r²SCAN predicts that a slab model of the (100) surface of BaCuGe₃ (with a thickness of about 9 Å, orientation given in the ordered crystal's own axes) (remark: doubtful) has a N(E) within ~0.2 eV of EF of 0.288 states/eV per atom.
r2SCAN+SOC predicts that MgPd₂(001) surface (space group Pnma) (film 12.2 angstroms in thickness) (remark: doubtful) has a N(E) within ~0.2 eV of EF of 0.447 states/eV per atom.
HSE12s gives BaMgZn₂Ga₂(112̄0) surface (space group P3̄m1) (film 8.8 angstroms in thickness) a N(E) within ~0.2 eV of EF of 0.474 states/eV per atom.
r2SCAN+SOC gives WPt₂(001) surface (space group Cmcm) (film 4.5 angstroms in thickness) a N(E) within ~0.2 eV of EF of 0.836 states/eV per atom.
r2SCAN+D3(BJ) gives Mg₂Pd₃Sn(112̄0) surface (space group P3̄m1) (film 11.3 angstroms in thickness) a N(E) within ~0.2 eV of EF of 0.384 states/eV per atom.
SCAN+rVV10 gives Pt₂Cu(001) surface (space group I4/mmm) (film 22.3 angstroms in thickness) a N(E) within ~0.2 eV of EF of 1.255 states/eV per atom.
HSE06 gives HfZrAg (space group I4mm) a N(E) within ~0.2 eV of EF of 0.343 states/eV per atom and a mean Fermi speed of 5.313 10⁵ m/s.
LDA predicts that Hf₂RuAu₆ (space group C2/m) has a N(E) within ~0.2 eV of EF of 0.363 states/eV per atom.